DFT results

We ran MACE-MPA-0 (machine-learned potential) on Pt$_{3}$Al in P$\bar{6}$m2 and found that its atomic volume is 15.3 Å³ per atom.